{"formula": "magnesium beryllium sulfide Mg3BeS4", "sg": "Pmn21", "xc": "DD-r2SCANH", "difference between the lowest direct and fundamental band gaps (E_dir − E_g) in DD-r2SCANH [eV]": 0.00}